Compound & Symmetry & Theory & Result \\
\hline
Ba$_6$Ge$_2$ON & P2$_1$/c & r2SCAN+rVV10 & mean Bader basin volume (Ba) 29.2 Å³; mean Bader basin volume (Ge) 49.2 Å³; mean Bader basin volume (O) 16.6 Å³; mean Bader basin volume (N) 18.9 Å³ \\
CaRu$_2$GaC & Cmcm & r²SCAN & mean Bader basin volume (Ca) 12.7 Å³; mean Bader basin volume (Ru) 18.8 Å³; mean Bader basin volume (Ga) 15.1 Å³; mean Bader basin volume (C) 13.6 Å³ \\